According to one-shot HSE06 on r2SCAN+rVV10 orbitals and geometries, a free-standing (001) film of 6 cation layers cut from tetragonal (P42/nmc) ZrO2 (indexed on a 3.6 × 3.6 × 5.2 Å cell, bare) (remark: not checked against measurements; the k-mesh can miss a band edge) has an energy from the valence band maximum to the vacuum level (average of both surfaces) of 8.37 eV, a χ (mean of both faces) of 3.24 eV and a calculated band gap (counting any surface states) of 5.1 eV.
According to rev-vdW-DF2, CH3CC* → CH2CC* + H* on Ru(10-11) (remark: not checked against measurements) has an energy change of the surface reaction, each species adsorbed on its own of -0.06 eV.
At the r2SCAN with semicore states level, an O atom (bonded to 4 In at 2.09 to 2.31 Å) in amorphous indium-gallium oxide (1:1 In:Ga) (quenched sample no. 3, free of defects) (remark: such values missed their lab check; a learned potential made the glass; the sign means little, as η is near 1) shows a nuclear quadrupole coupling constant C_Q of ¹⁷O of 3.05 MHz.
According to PBEsol + Boltzmann transport, SrCu2Si2 (I4/mmm) (remark: the same calculation in r2SCAN missed its lab check) has an a-axis electron mean free path at 295 K, ρλ/ρph of 12.5 nm, an electron mean free path λ along c at 295 K, from the ρλ product and the phonon-limited resistivity of 13.9 nm, an electron mean free path along [100], weighted by contribution to the current, at 295 K of 13.0 nm and a current-weighted electron MFP along c at 295 K of 14.2 nm.
At the r²SCAN level, H_i defect in amorphous In-Ga-Zn oxide, cation ratio In:Ga:Zn = 2:2:1 (q = -1, d(H–In) = 1.89, 2.04, 2.22 Å, shortest d(H–O) = 2.53 Å) (remark: a learned potential made the glass; this method's wavenumbers just missed their lab check) shows a highest H vibrational frequency in the harmonic approximation of 1312 cm-1 and a net charge on H by Bader partitioning of -0.47 e.
At the r²SCAN level, an O atom (of a hydroxyl; neighbours Ga at 1.92 Å (which has 4 O), In at 2.22 Å (6 O); H at 0.975 Å; 0.97 Å from the defect) at interstitial H (charge -1; as a hydroxyl; nearest metals Ga at 2.4 Å, Zn at 2.7 Å, In at 2.7 Å, Ga at 2.9 Å and Ga at 3.0 Å) in amorphous InGaZnO4 (remark: such values missed their lab check; a learned potential made the glass; metals trap two of the electrons, and in HSE06 such forms are almost never as stable as charge +1; includes a lasting rearrangement of the glass; the sign means little, as η is near 1) shows a nuclear quadrupole coupling constant C_Q of ¹⁷O of -5.71 MHz and an electric field gradient asymmetry parameter of 0.88.
According to scalar-relativistic ωB97M-V, an isolated pair of neutral Se and Os atoms (lowest electronic state found, relative to the separate atoms) (remark: not checked against measurements) has a pair potential V(r) at r = 0.8 Å of 527.5 eV, a pair potential V(r) at r = 0.9 Å of 324.2 eV and a pair potential V(r) at r = 1 Å of 202.6 eV.
At the ωB97M-V//ωB97X-D3(BJ) level, gaseous AsH2(NH2) (name: aminoarsine) (remark: not checked against measurements) shows a vertical ionisation energy (VIE) of 9.90 eV and an adiabatic ionization energy of 8.66 eV.
At the rev-vdW-DF2//r2SCAN+rVV10 level, the reaction HfCl4 → HfCl3* + Cl* at a full inhibitor layer of trichloro(propyl)silane (bound by Si(nPr)Cl3 → SiC3H7Cl2* + Cl*; 2.0 per nm²), less one molecule per cell, on bare (111) face of copper (supercell area of 1.48 nm²) (remark: not checked against measurements) shows an ETS relative to the separated reactants of -0.70 eV, a barrier height measured from the adsorbed state of 0.39 eV, a transition-state destabilization by the inhibitor (positive if raised), inhibited minus uninhibited surface at their respective best sites of -0.06 eV and a reaction energy from the separated reactants to the adsorbed products of -0.90 eV.
According to transition-state theory on HSE06-D3(BJ)//r2SCAN+rVV10, the reaction O-SiH2(NEt2)* + H → O-SiH2(NEtCHMe)* + H2 (hydrogen abstraction by a radical; following O-H* + SiH2(NEt2)2 → O-SiH2(NEt2)* + HNEt2; the grafted Si is bonded to one O of the surface) on α-cristobalite SiO2(101) with 4.9 single silanols per nm² (1.63 nm² cell) (remark: not checked against measurements) has a log10 of the reaction rate per free site (s⁻¹) from the gas phase at 1 Torr and 100 °C of 4.8, a log10 of the reaction rate per free site (s⁻¹) from the gas phase at 1 Torr and 200 °C of 4.9, a log10 of the reaction rate per free site (s⁻¹) from the gas phase at 1 Torr and 300 °C of 4.9 and a log10 of the reaction rate per free site (s⁻¹) from the gas phase at 1 Torr and 400 °C of 5.0.
At the r²SCAN level, the germanium-carbon pair (Ge_Si–C_N) in beta-trisilicon tetranitride (+1 charge state, on the 3-fold coordinated N site (N–Si = 1.73 Å)) shows a Bader charge on a single N atom at 3.7 Å from the defect centre of -2.34 e, a Bader charge on a single N atom at 4.3 Å from the defect centre of -2.32 e, a Bader charge on a single N atom at 4.8 Å from the defect centre of -2.33 e and a Bader charge on a single N atom at 5.0 Å from the defect centre of -2.33 e.
At the r²SCAN level, polar o-phase (Pca21) HfO2 containing uncompensated O vacancies at a site concentration of 1.56% (film orientation: (001), biaxial strain: +2%, cell: Hf32O63, single domain, long axis: 1, polarization direction (fluorite reference): 3) (remark: not checked against measurements) shows an elastic modulus C44 of 91 GPa, an elastic modulus C55 of 71 GPa and an elastic modulus C66 of 111 GPa.
According to r2SCAN-D4//ωB97X-D3(BJ), the gas-phase dissociative ionization e⁻ + Ga(acac)2 → Ga(acac)⁺ + acac + 2 e⁻ (acac: acetylacetonato) (remark: not checked against measurements) has a thermochemical threshold Eth(0 K) of 9.96 eV.
At the r2SCAN+rVV10 level, the reaction H(g) + H* → H2(g) (abstraction by a radical) at a surface Si atom on Si(001)-(2×1):H at an in-plane strain of +3.0% (surface supercell of 2.51 nm²) shows a zero-point vibrational contribution to the energy of reaction, from isolated reactants to isolated products of 0.06 eV.
According to HSE06 on r2SCAN geometries, an O atom (bonded to 4 Zn at 1.92 to 2.02 Å) in In-Ga-Zn oxide (amorphous, 1:3:6 metal atomic ratio) (quenched sample no. 2, free of defects) (remark: such values missed their lab check; a learned potential made the glass) has a nuclear quadrupole coupling constant C_Q of ¹⁷O of 0.71 MHz.
According to transition-state theory on r2SCAN+rVV10, the reaction HfCl4 → HfCl3* + Cl* at a full inhibitor layer of iodoethane (bound by EtI → C2H4* + I* + ½ H2; 2.7 per nm²) on bare (110) face of tungsten (at a gas pressure of 10 Pa, in a 1.48 nm² simulation cell) (remark: not checked against measurements; no saddle was found; the inhibitors move aside, over an unknown barrier; the product can fall back, so it assumes a further step that takes 1 s; the products lie above the transition state; with estimated vibrations) has a base-10 logarithm of the per-site net rate in s⁻¹ at 150 °C, assuming no competing reactions of -13.3, a base-10 logarithm of the per-site net rate in s⁻¹ at 250 °C, assuming no competing reactions of -13.4 and a base-10 logarithm of the per-site net rate in s⁻¹ at 350 °C, assuming no competing reactions of -13.5.